First-principles data

## MgPdPt2O6 (Cmmm)
DFT (r2SCAN) results
mean net atomic charge of Mg from Bader analysis: 1.77 e
mean net atomic charge of Pd from Bader analysis: 0.95 e
mean net atomic charge of Pt from Bader analysis: 1.60 e
mean net atomic charge of O from Bader analysis: -0.99 e

## TaNiPd2 (I4/mmm)
DFT (r2SCAN) results
DOS at E<sub>F</sub>: 0.37 per eV per atom

## Pt<sub>3</sub>Nb<sub>12</sub>Ta (Pmmm, orthorhombic)
DFT (r2SCAN) results
reflectance at a wavelength of 450 nm: 64 %
reflectance at a wavelength of 550 nm: 66 %
reflectance at a wavelength of 633 nm: 66 %
reflectance at a wavelength of 650 nm: 66 %

## CuPtLa<sub>2</sub>As<sub>2</sub>O<sub>2</sub> (P-4m2, tetragonal)
DFT (r2SCAN) results
plasma frequency ω<sub>p</sub>: 3.66 eV
r.m.s. Fermi speed: 5.28 ×10⁵ m/s
bulk resistivity × electron mean free path: 20.0 ×10⁻¹⁶ Ω m²
minimum plasma frequency: 0.55 eV
ω<sub>p</sub>,max: 4.46 eV
best-axis ρλ: 13.5 ×10⁻¹⁶ Ω m²

## CaSbS<sub>3</sub> (Pnma, orthorhombic)
DFT (r2SCAN) results
ρλ product along the least favorable axis: 110 ×10⁻¹⁶ Ω m²

## PdPtGa4 (P4/mmm)
DFT (r2SCAN) results
electron occupation of the 4d subshell per palladium atom: 9.2
occupied Pd 4d band center relative to the Fermi level: -3.96 eV
electron occupation of the 5d subshell per platinum atom: 8.9
occupied Pt 5d band center relative to the Fermi level: -4.05 eV
electron occupation of the 4s subshell per gallium atom: 1.1
occupied Ga 4s band center relative to the Fermi level: -6.71 eV

## PtRh<sub>2</sub>Ti (P4/mmm, tetragonal)
DFT (r2SCAN) results
ρλ product along the least favorable axis: 10.0 ×10⁻¹⁶ Ω m²

## SnCa<sub>4</sub>Te<sub>5</sub> (I4/mmm, tetragonal)
r²SCAN+rVV10 results
elastic shear modulus: 26.9 GPa
tensile modulus: 66.7 GPa
Poisson ratio (ν): 0.24
density: 4.75 g/cm^3
bulk modulus: 42.6 GPa
Ranganathan–Ostoja-Starzewski anisotropy index: 1.0

## AgRb<sub>3</sub>S<sub>2</sub> (R-3c, rhombohedral)
r²SCAN+rVV10 results
average Bader volume per Rb atom: 30.8 Å3
average Bader volume per Ag atom: 32.5 Å3
average Bader volume per S atom: 40.5 Å3

## RaSn3Br8 (R-3m)
r²SCAN + spin-orbit coupling results
spin-splitting energy ΔE (VB): 0.00 meV
α (VB spin splitting): 0.00 eV Å
conduction-electron spin splitting: 0.00 meV
spin-splitting parameter α of the conduction band: 0.00 eV Å

## K3Eu(AsO4)2 (P21/m)
DFT (r2SCAN) results
magnetisation μ<sub>0M</sub>: 0.32 T

## USr<sub>2</sub>RbSe<sub>5</sub> (Immm, orthorhombic)
r²SCAN+rVV10 results
electron effective mass m*: 5.40 m_e

## Bi<sub>4</sub>Ni<sub>4</sub>Ti<sub>3</sub> (I-42m, tetragonal)
DFT (r2SCAN) results
E<sub>f</sub>: -0.31 eV/atom

## Ru<sub>6</sub>FeP<sub>4</sub> (P-6m2, hexagonal)
DFT (r2SCAN) results
average volume per atom: 13.4 Å³/atom

## OsLi<sub>3</sub>Br<sub>8</sub> (C222, orthorhombic)
r²SCAN+rVV10 results
maximum spin moment within an atomic sphere: 1.59 μ_B

## AuPtLaCa (F-43m, cubic)
DFT (r2SCAN) results
plasma frequency ω<sub>p</sub>: 5.19 eV
r.m.s. Fermi speed: 6.51 ×10⁵ m/s
bulk resistivity × electron mean free path: 12.1 ×10⁻¹⁶ Ω m²